Simulation summary

[DFT-LDA] bilayer WSSe at the midpoint between AbA/BcB and AbA/CaC stacking (bottom layer S-W-Se, top layer Se-W-S, read upward), in-plane lattice strained -4% along both axes, site letters run upward, cations lowercase and anions uppercase (remark: not checked against measurements): energy difference ΔE with respect to the AbA BcB stacking order = 12.91 meV per unit cell, interlayer distance between facing atomic planes = 3.331 Å
[DFT-LDA] bilayer of H-MoSeTe (Se-Mo-Te from the bottom) midway between AbA BcB and AbA CaC stacking, stacking notation starts at the bottom, capitals mark anions (remark: not checked against measurements): energy difference ΔE with respect to the AbA BcB stacking order = 29.17 meV per unit cell, interlayer distance between facing atomic planes = 3.325 Å, electrostatic potential difference (vacuum above minus vacuum below) = 1249.3 mV